{"formula": "wet-etch step in which aqueous H2F3⁻ breaks the Si-O bond of the SiO2 cluster model Si(OSiH3)(OH)2-OSiH3", "case": "3 extra explicit H2O, [etchant] = 1 M, associative pathway", "xc": "r²SCAN-D4/SMD//B3LYP-D4", "remark": "this method missed its lab check; the change with temperature is unreliable", "log10(k_Eyring/s⁻¹) per bond at 80 °C with 1 mol/L etchant": 4.9}
{"formula": "Si-O bond breaking by aqueous HF etchant in a Si(OH)3-OB(OH)2 cluster model of BSG (borosilicate glass)", "case": "3 extra explicit H2O, [etchant] = 1 M, associative pathway", "xc": "PBE0-D3(BJ)/SMD//B3LYP-D4", "remark": "this method missed its lab check; the change with temperature is unreliable", "log10(k_Eyring/s⁻¹) per bond at 80 °C with 1 mol/L etchant": 2.1}
{"formula": "the aqueous cleavage of the Si-O bond of Si(OH)2-O in the ring Si(OH)2O(Si(OH)2O) (a cluster model of strained SiO2) by water", "case": "3 further explicit waters, in pure water, associative path", "xc": "PBE0-D3(BJ)/SMD//B3LYP-D4", "remark": "this method missed its lab check; the change with temperature is unreliable", "log10 of the reaction rate per bond in 1/s from the Eyring equation for pure water at 80 °C": 9.9, "log10 of the reaction rate per bond in 1/s from the Eyring equation for pure water at 160 °C": 9.1}
{"formula": "Si-N cleavage reaction in the SiN_x wet etch by aqueous HF (model cluster Si(NHSiH3)(OH)2-NHSiH3)", "case": "3 extra explicit H2O, [etchant] = 1 M, associative pathway", "xc": "LC-ωPBE-D3(BJ)/SMD//B3LYP-D4", "remark": "this method missed its lab check; the change with temperature is unreliable; another path, with a much lower barrier, may be taken instead; ωB97M-V's Si-N barriers are far below those from measured etch rates", "log10(k_Eyring/s⁻¹) per bond at 80 °C with 1 mol/L etchant": 3.4}
{"formula": "Ge–O bond cleavage in GeH3-OH by HF with H3O⁺ in aqueous solution", "case": "microsolvated by 3 additional H2O, c(preassociated etchant) = 1 mol/L, associative path", "xc": "LC-ωPBE-D3(BJ)/SMD//B3LYP-D4", "remark": "this method missed its lab check; the change with temperature is unreliable; rough, as its top isn't a saddle", "lg(k/s⁻¹) per bond from Eyring theory at 80 °C and c(preassociated etchant) = 1 mol/L": 9.1}
{"formula": "aqueous hydrolysis of the silicon–nitrogen bond by H2O in silicon nitride modeled as the Si(NH2)2F-NH2 cluster", "case": "extra explicit H2O: 3, medium: pure water, mechanism: associative", "xc": "LC-ωPBE-D3(BJ)/SMD//B3LYP-D4", "remark": "this method missed its lab check; the change with temperature is unreliable; ωB97M-V's Si-N barriers are far below those from measured etch rates", "log10 of the reaction rate per bond in 1/s from the Eyring equation for pure water at 80 °C": 2.2, "log10 of the reaction rate per bond in 1/s from the Eyring equation for pure water at 160 °C": 2.2}
{"formula": "wet-etch step in which aqueous HF2⁻ breaks the Ge-Si bond of the SiGe cluster model GeH(OH)2-SiH3", "case": "3 extra explicit H2O, [etchant] = 1 M, direct route, no adduct", "xc": "ωB97M-V/C-PCM//B3LYP-D4", "remark": "this method missed its lab check; the change with temperature is unreliable; ωB97M-V's barriers for Ge and SiGe are far above those from measured etch rates", "log10(k_Eyring/s⁻¹) per bond at 80 °C with 1 mol/L etchant": -9.2}
{"formula": "aqueous etch step in which acetic acid breaks the Sn-O bond of the SnO2 model cluster Sn(OH)3-OSn(OH)3", "case": "1 M etchant, 3 more waters treated explicitly, bond from the metal to the incoming group forms first", "xc": "r²SCAN-D4/SMD//B3LYP-D4", "remark": "this method missed its lab check; the change with temperature is unreliable; the metal has fewer neighbors than in many solids, so may react far more easily than its film; the metal may hold too few waters; ωB97M-V's barriers on metals are below measured ones; forms with a further bridge, which can be much lower, were left out", "log10(k_Eyring/s⁻¹) per bond at 80 °C with 1 mol/L etchant": 6.1}